Computed values

Formula; Symmetry; System; Functional; Maximum atomic displacement in the host lattice [angstrom]
Fr2AgSbCl6; Fm-3m; neutral O interstitial, 30-atom cell; DFT-r2SCAN; 0.290